Formula & System & Method & Remark & W 4f7/2 core-level shift with respect to W bound to 6 F atoms in gaseous WF6 [eV] & W 4f7/2 initial-state shift vs. W bound to 6 F in WF6(g) [eV] & Final-state contribution to the W 4f7/2 core-level shift relative to W bonded to 6 F in gas-phase WF6 [eV] \\
\hline
hydroxylated α-cristobalite SiO2(101) (single silanols, 4.9 OH/nm²) & W atom (in Cl3H2NW; bonded to N and 3 Cl, and to 2 O of the surface) of the adsorbed product of the step O-WCl4* + NH3 → O-WCl3(NH2)* + HCl (earlier: WCl5 binds at O-H and loses Cl as HCl), coverage 0.61 × 10¹⁴ cm⁻² & r2SCAN ΔSCF on r2SCAN+rVV10 geometries & not checked against measurements; the product may have lower forms; about the mean of a spin-split line; less sure for a transition metal in a compound & -5.25 & -3.47 & -1.78 \\